Compound & Functional & Result \\
\hline
gold overlayer separated from the (110) surface of InP by 2 planes of BeTe & DFT-PBEsol & W$_{sep}$ 1.32 J/m2 \\
TiN/2.57 nm HfO$_2$/0.4 nm SiO$_2$ (cap plane: 2 Al + 1 Zr, O-plane vacancies: 3, contact-plane vacancies: 4) & PBEsol rigid separation & W$_{sep}$ 7.73 J/m2 \\
Σ5(310) W boundary containing B solute & DFT-PBE & W$_{sep}$ 5.75 J/m2; Rice–Wang embrittling potency -0.760 eV per solute; segregation energy of the least strongly bound solute atom -4.33 eV; grain boundary excess volume per unit area 0.408 Å \\
TaC/HfO$_2$ (2.6 nm)/SiO$_2$ (0.4 nm) with 1 Y in the cap plane and 2 N in the oxygen plane & DFT-PBEsol & W$_{sep}$ 6.94 J/m2 \\
Σ5(310) Cu boundary containing Mo solute & VASP (PBEsol) & W$_{sep}$ 3.43 J/m2; solute segregation energy ΔE$_{seg}$ -0.846 eV per solute; Rice–Wang embrittling potency -0.687 eV per solute; segregation energy of the least strongly bound solute atom -0.846 eV \\
MoC on 1.8 nm HfO2 and 0.4 nm SiO2, oxygen plane with 3 N, contact plane with 4 Re & DFT-PBE & W$_{sep}$ 5.80 J/m2 \\
type-A NiSi$_2$/Si interface with Pt first and a doping concentration of 3 × 10²⁰ cm⁻³ & DFT-PBE & W$_{sep}$ 1.86 J/m2 \\
HfN/2.1 nm HfO$_2$/0.5 nm SiO$_2$ gate stack whose O layer contains 2 C and 1 N and whose second atomic layer contains 3 C and 1 vacancy site(s) & PBEsol rigid separation & W$_{sep}$ 8.74 J/m2 \\
type-B CoSi$_2$/Si interface with 1/3 ML As in plane 2 and a doping concentration of 3 × 10²⁰ cm⁻³ & DFT-PBEsol & W$_{sep}$ 3.00 J/m2; Fermi level depth in the slab's bands 0.00 eV \\
Zr$_3$Si$_5$ contact to 3 × 10²⁰ cm⁻³ doped Si with 1/3 monolayer of Ga in atomic plane 2 & DFT-PBEsol & W$_{sep}$ 2.71 J/m2 \\
Pt electrode with a contact layer of Ru on −2%-strained, BO$_2$-terminated BaZrO$_3$ surface-modified with Ca and Ti & our DFT code (LDA) & W$_{sep}$ 4.22 J/m2 \\
Cu Σ11(113) with B & DFT-PBE & W$_{sep}$ 3.02 J/m2; solute segregation energy ΔE$_{seg}$ -1.08 eV per solute; segregation energy of the least strongly bound solute atom -1.08 eV; grain boundary excess volume per unit area 0.241 Å \\
TiC on 2.1 nm HfO2 and 0.7 nm SiO2, oxygen plane with 3 vacant, contact plane with 4 vacant, second plane with 3 N and 1 O & DFT-PBEsol & W$_{sep}$ 10.9 J/m2 \\
Σ5(210) Ir boundary containing Zr solute & our DFT code (PBE) & W$_{sep}$ 4.72 J/m2; solute segregation energy ΔE$_{seg}$ -1.02 eV per solute; Rice–Wang embrittling potency -0.230 eV per solute; segregation energy of the least strongly bound solute atom -1.02 eV \\
high-k/metal gate stack of NbC over 2.8 nm HfO$_2$ over 0.6 nm SiO$_2$ with 3 N incorporated in the oxygen plane & DFT-PBE & W$_{sep}$ 6.42 J/m2 \\
Cu Σ5(210) GB with both O and Ti & our DFT code (PBE) & W$_{sep}$ 1.79 J/m2; solute segregation energy ΔE$_{seg}$ -1.94 eV per solute; grain boundary excess volume per unit area 1.07 Å \\
WC electrode on a HfO$_2$/SiO$_2$ bilayer (2.8 nm/0.4 nm) with an oxygen plane containing 1 nitrogen and a contact plane containing 2 molybdenum and 2 platinum & PBEsol rigid separation & W$_{sep}$ 3.84 J/m2 \\
W-segregated (10$\bar{1}$2) TB in Re & our DFT code (PBE) & W$_{sep}$ 6.08 J/m2; Rice–Wang embrittling potency 0.082 eV per solute; segregation energy of the least strongly bound solute atom -0.300 eV; grain boundary excess volume per unit area 0.470 Å \\
Σ5(210) Ag boundary containing Y solute & DFT-PBE & W$_{sep}$ 1.51 J/m2; segregation energy of the least strongly bound solute atom -0.771 eV; grain boundary excess volume per unit area 0.933 Å \\
Lu3Si5 on Si, doped to 3 × 10²⁰ cm⁻³ & DFT-PBEsol & W$_{sep}$ 2.77 J/m2; Fermi level depth in the slab's bands 0.017 eV \\
Ca/Ge(110) interface with an interlayer of 2 atomic layers of BeTe & DFT-PBEsol & W$_{sep}$ 1.29 J/m2 \\
high-k/metal gate stack of ZrN, 1.8 nm HfO$_2$ and 0.7 nm interfacial SiO$_2$ with 1 Ti at the cap plane, 3 atom(s) missing from the O plane and 4 missing from the contact plane & PBEsol rigid separation & W$_{sep}$ 9.46 J/m2 \\
Ru Σ7(21$\bar{3}$0) grain boundary with Hf & our DFT code (PBE) & W$_{sep}$ 5.14 J/m2; solute segregation energy ΔE$_{seg}$ -2.13 eV per solute; Rice–Wang embrittling potency -0.342 eV per solute; segregation energy of the least strongly bound solute atom -2.13 eV \\
Ti Σ7(21$\bar{3}$0) grain boundary with Ni & our DFT code (PBE) & W$_{sep}$ 3.34 J/m2; solute segregation energy ΔE$_{seg}$ -0.911 eV per solute; segregation energy of the least strongly bound solute atom -0.911 eV; grain boundary excess volume per unit area 0.289 Å \\
Σ5(310) Cu boundary containing Y solute & VASP (PBEsol) & W$_{sep}$ 3.32 J/m2; solute segregation energy ΔE$_{seg}$ -2.13 eV per solute; segregation energy of the least strongly bound solute atom -2.13 eV; grain boundary excess volume per unit area 1.35 Å \\
Σ7(21$\bar{3}$0) grain boundary of ruthenium doped with two boron atoms & VASP (PBEsol) & W$_{sep}$ 5.95 J/m2; solute segregation energy ΔE$_{seg}$ -2.37 eV per solute; Rice–Wang embrittling potency -0.194 eV per solute \\